Calculated properties

Er5Pd2Au [P4/ncc]; DFT (r2SCAN); incompressibility: 71 GPa
Na2LiPd2 [No. 139]; DFT (r2SCAN); incompressibility: 26 GPa
NaSc9N9 [No. 123]; DFT (r2SCAN); incompressibility: 138 GPa
BaCaSc6Au8Ge8 [P3]; DFT (r2SCAN); incompressibility: 86 GPa
CaYPt [Pnma]; DFT (r2SCAN); incompressibility: 61 GPa
Cd2GeSiP4 [I-4]; DFT (r2SCAN); incompressibility: 78 GPa
Y3PdAu [No. 146]; DFT (r2SCAN); incompressibility: 72 GPa
Cu4Ga3AlTe8 [No. 81]; r²SCAN+rVV10; incompressibility: 58 GPa
Fe3CuAl4 [No. 1]; DFT (r2SCAN); incompressibility: 123 GPa
CoNi2 [No. 63]; DFT (r2SCAN); incompressibility: 223 GPa
Co2TcO4(OH)3 [No. 148]; r²SCAN+U+rVV10; incompressibility: 49 GPa
Cd2TeS [Pmc21]; DFT (r2SCAN); incompressibility: 48 GPa
Na2Li8Cu19 [P-3m1]; r²SCAN+rVV10; incompressibility: 68 GPa
ScZr5N8 [C2/m]; DFT (r2SCAN); incompressibility: 178 GPa
Cu6SnWSe8 [No. 216]; r²SCAN+rVV10; incompressibility: 56 GPa
Ge2S3 [No. 162]; DFT (r2SCAN); incompressibility: 14 GPa